r2SCAN meta-GGA gives La on Zr's site next to Sr on Hf's site in HfZrO4 (space group Pc) (an ordered alloy, in its lowest form at each charge) (remark: the pair may not be bound; not checked against measurements) a lowest eigenvalue of the elastic dipole tensor in charge state -3, with the Fermi level at the VBM (positive for lattice expansion) of 30.0 eV, a P$_{2}$ (principal elastic dipole components ordered P$_{1}$ ≤ P$_{2}$ ≤ P$_{3}$, positive = expansive), q = -3, E$_{F}$ = E$_{VBM}$ of 39.8 eV and a maximum eigenvalue of the elastic dipole tensor P$_{ij}$ for q = -3 and E$_{F}$ = E$_{VBM}$ (positive = expansive) of 53.4 eV. HSE06-D3(BJ)//r2SCAN+rVV10 gives the etch step (*O)Si(CH3)3 + HF(g) + NH3(g) → *OH + NH3(g) + SiF(CH3)3(g) (HF breaking the last Si-O back bond, with NH3 as the proton's relay) on trimethylsilylated α-cristobalite SiO$_{2}$(101) with 2.4 OSiMe3 and 2.4 OH per nm² (1.63 nm² cell) (remark: not checked against measurements) a reaction energy from the separated reactants to the separated products of -0.29 eV, a reaction energy before product desorption, relative to the separated reactants of -1.42 eV and a ΔE$_{des}$ for both gaseous products of 1.13 eV. DFT-LDA predicts that polar orthorhombic (Pca21) ZrO2 with Mg on 6.25% of the cation sites and Nb on 12.5% of the cation sites (stress-free, one quasi-random Zr26Nb4Mg2O64 cell, uniform polarization reversal through the tetragonal structure) (remark: not checked against measurements) has a switching barrier E$_{b}$ of 33.1 meV per formula unit, an E$_{reversed}$ − E$_{initial}$ (dopants fixed in place) of -6.1 meV per formula unit and a P$_{s}$ along c (ΔP/2) of 55.9 μC/cm². r2SCAN meta-GGA predicts that a complex of P at the N position and interstitial F in hexagonal GaN (charge -1, Cs symmetry, local vibrational mode: the 6th highest of 9, mostly of atoms other than the defect's F, in a phonon gap) (remark: its lab check passed, but had no case like this; the structure may be metastable in r2SCAN) has a ν$_{harm}$ of 447 cm⁻¹. PBE0-D3(BJ)//ωB97X-D3(BJ) predicts that the gas-phase ion-pair formation e⁻ + InMe2(iPr-amd) → InMe(iPr-amd)⁺ + CH3⁻ + e⁻ (iPr-amd: N,N'-diisopropylacetamidinato) (remark: not checked against measurements) has a thermochemical threshold at 0 K of 8.03 eV. rev-vdW-DF2 predicts that Ti(N(CH3)2)2Cl2 adsorbed on Al-terminated Al3Ti(110) precovered with 8.6 C per nm² (1.4 nm² cell) (remark: this method missed its lab check on clean surfaces; the surface itself rearranges; the layer rearranges into a lower form than its reference; it may split as it lands; the layer has a lower arrangement that the search missed; may include a further rebuilding of the surface) has a surface binding energy of the adsorbate, E$_{b}$ (negative if bound) of -3.55 eV and an E$_{ads}$ − E$_{ads}$(clean surface), positive if weaker of -1.38 eV. PBEsol ΔSCF on r2SCAN+rVV10 geometries predicts that a surface Zn atom (bonded to 3 F and O, and to Cl of the adsorbate; 1.3 Å below the adsorbate-free surface's top heavy atom) beside reacted AlMe2Cl (split into C2H6Al (on F, O and Zn) and Cl (on Zn)) on fluorinated w-ZnO(10$\bar{1}$0), 11.9 F nm⁻² (coverage 0.75 per nm²) (remark: its lab check passed, but had no case like this; the surface is metastable, as it has a lower form; its calibration, in a metal, may not carry over; other products may be lower) has a Zn 2p3/2 binding energy (referenced to the vacuum level of the adsorbate-free surface, calibrated to one measured line) of 1028.22 eV. rev-vdW-DF2 predicts that the band of the skeletal bend at Sn bonded to six O (mixed with the Hf-O stretch of O bonded to Hf and three Sn; skeletal bend at Hf bonded to three Cl and three O; one mode per cell) at the reacting site after the step HfCl4 → HfCl3* + Cl* on adsorbate-free rutile SnO$_{2}$(110) (1.3 nm² cell) (remark: such values missed their lab check in r2SCAN+rVV10; the product may have lower forms; less sure, as it couples to atoms that were held) has a ν̃_harm of 355 cm⁻¹. optB86b-vdW on r2SCAN geometries predicts that vacancy-mediated migration of Y in cubic Al (space group No. 225) (on Al's site, paired with a vacancy of Al) (remark: the same calculation in r2SCAN missed its lab check on differences between solutes) has an E$_{a}$ for diffusion, equilibrium c$_{v}$ of 0.83 eV and a diffusion activation energy at constant vacancy concentration of 0.31 eV. r2SCAN+rVV10//rev-vdW-DF2 predicts that the reaction Al(CH3CH(CH2)CH3)2(hfac)* → Al(CH3CH(CH2)CH3)2* + hfac* on Al/Cu-terminated η2-CuAl(001) (axes b < c < a) (hfac: hexafluoroacetylacetonate) (remark: this method puts whole depositions too far uphill) has a reaction energy for separately adsorbed reactants and products of 0.89 eV. r2SCAN meta-GGA gives an O atom (bonded to 1 In and 2 Zn at 1.88 to 2.04 Å) in non-crystalline In-Zn oxide of metal composition In:Zn = 1:1 (defect-free, quenched sample 5) (remark: such values missed their lab check; a learned potential made the glass) a C_Q (e²qQ/h) of ¹⁷O of 3.52 MHz and an EFG asymmetry parameter η of 0.36. LAK on r2SCAN geometries gives an O atom (bonded to 4 In; 3.68 Å from the defect) at an O vacancy (charge 0; the missing O was bonded to 4 In; nearest metals In at 1.8 Å, In at 2.0 Å, In at 2.4 Å, In at 2.7 Å and In at 3.9 Å) in amorphous oxide with a metal composition of In:Ga:Zn = 10:1:1 (remark: such values missed their lab check; a learned potential made the glass) a C_Q (e²qQ/h) of ¹⁷O of 1.46 MHz. BEEF-vdW on rev-vdW-DF2 geometries predicts that an ordered monolayer of the phosphonic acid C11H23O3P (R-PO(OH)2 → RPO3H* + H*, R = undec-10-enyl, H* on a surface anion) on uncoated rutile-phase TiO$_{2}$(110) (5.23 molecules per nm², 2 per cell) (remark: not checked against measurements; sensitive to the slab's thickness; not every molecule is bonded to the surface; protons moved, so the layer isn't quite the equation's product) has an energy change per molecule on reaction of the gas with the uncoated surface (negative if energy is released) of -1.86 eV. PBEsol on HSE06 geometries gives Fe on a lattice site in diamond-cubic Ge (space group No. 227) (at the measured lattice, charge -2, spin 2, about D2d symmetry, nucleus: Ge with 4 Ge at 2.44 to 2.45 Å, 6.18 Å from the atom with the most spin, mean of 8 alike) (remark: another electronic state than HSE06's) a spin density integrated over the atom's Voronoi cell of 0.015 electrons. DD-RSH-CAM predicts that interstitial Co in Al2SbAs (space group P-4m2) (an ordered alloy) has a minimum Co–Al interatomic distance in charge state +2 of 2.76 Å and a minimum Co–Al interatomic distance in charge state +1 of 2.67 Å. harmonic transition-state theory on optB88-vdW//rev-vdW-DF2 gives the reaction Ir(C2H4)2(acac)* → Ir(CH3C(O)CC(CH3)O)(C2H4)2* + H* on Ir(211) precovered with 1.6 acac per nm² (1.82 nm² cell, acac: acetylacetonate) (remark: the same calculation in rev-vdW-DF2 missed its lab check on clean surfaces' barriers; the layer has a lower arrangement that the search missed; the layer rearranges into a higher form than its reference, and a lower one may exist; the search may have missed a lower arrangement of the layer; may be too fast, as any rise to the separated fragments isn't counted) a log10 k$_{f}$(200 °C) in s⁻¹ of 1.9, a log10 k$_{f}$(300 °C) in s⁻¹ of 3.6, a log10 k$_{f}$(400 °C) in s⁻¹ of 4.9 and a log10 of the reactive sticking probability at 300 °C, assuming no blocking by the layer of 0.0.